Q: What does SevenNet-l3i5 (machine-learned potential) give for Pt₂Ni₂GeSi (space group No. 156)?
A: The elastic stiffness c44 is 35.64 GPa.

Task: estimate the PET-OMAD-S (machine-learned potential) result for NaAlSSe (space group No. 160).
Answer: elastic stiffness c44 25.96 GPa

Task: estimate the PET-OMat-S (machine-learned potential) result for Hf₅ZrN₆ (space group No. 187).
Answer: elastic stiffness c44 116.6 GPa and ν (Hill average) 0.249

Task: estimate the SevenNet-l3i5+D3(BJ) (machine-learned potential) result for ordered Ga₀.₈Al₀.₂Sb (space group No. 160).
Answer: elastic stiffness c44 14.73 GPa

Task: estimate the PET-OMat-S (machine-learned potential) result for Cd₄Hg₂SeS₅ (space group No. 156).
Answer: elastic stiffness c44 14.50 GPa, highest zone-center phonon frequency of the computed cell 275.9 cm-1, ΔE_mix vs. P3m1 Cd₂HgS₃ and P3m1 Cd₂HgSe₃ 8.265 meV atom⁻¹, ν (Hill average) 0.348, aggregate compressional wave velocity VP 3.593 km/s and transverse acoustic velocity vT in polycrystalline form 1.735 km/s

Q: What does MACE-MPA-0 (machine-learned potential) give for AuCuSn2 (space group P-6m2)?
A: The elastic stiffness c44 is 23.56 GPa.

Task: estimate the MACE-MPA-0 (machine-learned potential) result for ZnSiO₃ (space group No. 155).
Answer: elastic stiffness c44 78.80 GPa, ν (Hill average) 0.332, aggregate compressional wave velocity VP 7.756 km/s, transverse acoustic velocity vT in polycrystalline form 3.893 km/s and Debye temperature from elastic constants 620.8 K

Task: estimate the PET-MAD-S 1.6 (machine-learned potential) result for ordered Hg₀.₅Zn₀.₅S (space group No. 156).
Answer: elastic stiffness c44 17.05 GPa, ν (Hill average) 0.355, aggregate compressional wave velocity VP 3.846 km/s, transverse acoustic velocity vT in polycrystalline form 1.825 km/s and Debye temperature from elastic constants 216.0 K